Computed values

Crystal & Space group & Theory & Elastic constant (C11) [GPa] & Elastic constant (C12) [GPa] & Elastic constant (C13) [GPa] & Elastic constant (C22) [GPa] & Elastic constant (C23) [GPa] & Elastic constant (C33) [GPa] \\
\hline
PdSr₂H₄ & Pnma & r²SCAN & 87.1 & 28.3 & 30.9 & 92.0 & 27.1 & 88.9 \\